{"compound": "rhombohedral zinc tin nitride(112̄0) surface", "space_group": "R3m, No. 160", "system": "film 6.8 angstroms in thickness", "method": "PBE+D3(BJ)", "remark": "doubtful: it includes the strain energy of another functional's geometry", "surface energy [J/m²]": 1.46}
{"compound": "tetragonal ordered Hf₀.₅Ti₀.₅C(110) surface", "space_group": "P4/mmm, No. 123", "system": "film 6.7 angstroms in thickness", "method": "rev-vdW-DF2", "remark": "doubtful: it includes the strain energy of another functional's geometry", "surface energy [J/m²]": 1.99}
{"compound": "hexagonal ordered Hf₀.₅Zr₀.₅N(112̄0) surface", "space_group": "P6̄m2, No. 187", "system": "film 7.9 angstroms in thickness", "method": "DFT-PBE", "remark": "doubtful: it includes the strain energy of another functional's geometry", "surface energy [J/m²]": 2.56}
{"compound": "Ga2O3", "space_group": "R-3", "system": "(11-20) surface, 5.1 Å film", "method": "MACE-MPA-0 (machine-learned potential)", "surface energy [J/m²]": 0.98}